Computed values

Calculations on CuAu-ordered GaP0.5As0.5 in No. 115 (-2% biaxial strain in the (001) plane) with LDA yield an energy relative to the unstrained cell of 7.281 meV/atom and a mean in-plane stress, positive in tension of -2.846 GPa.
With SevenNet-0 (machine-learned potential), we obtain for wolframite-type WZnO4 (-1% uniaxial strain along [001]) an energy relative to the unstrained cell of 0.587 meV/atom and a uniaxial stress, positive in tension of -1.630 GPa.